## Br3F in Cmc21
DFT (LDA) results
conduction-band effective mass: 0.91 m_0